Simulation summary

With PBEsol ΔSCF on r2SCAN+rVV10 geometries, we obtain for a surface W atom (bonded to H and 10 W; level with the adsorbate-free surface's top heavy atom; one of 2 alike) beside the adsorbed product of the step OH* → O* + H* (earlier: OH is adsorbed alone) on bare W(110) (coverage 0.88 per nm²) (remark: its lab check passed, but had no case like this; the product may have lower forms) a core-level W 4f7/2 binding energy (from the Fermi level, calibrated to one measured line) of 31.16 eV and a core-level W 4f7/2 binding-energy shift (relative to the substrate's own line) of -0.23 eV.

With r2SCAN ΔSCF, we obtain for a W atom (bonded to 1 O at 2.31 Å and 10 W at 2.58 to 3.25 Å; bonded to the added O; 2.2 Å into the electrode from the electrode's outer plane) at interstitial O (2.5 Å into the electrode from the electrode's outer plane) in a stack of W(110)-electrode/monoclinic HfO₂(010)/W(110)-electrode structure (remark: atoms' shifts narrowly missed their lab check; one small model of the interface) a core-level W 4f7/2 binding energy (from the Fermi level, calibrated to one measured line) of 31.34 eV and a core-level W 4f binding-energy shift (relative to the mean line inside the electrode without the defect) of 0.32 eV.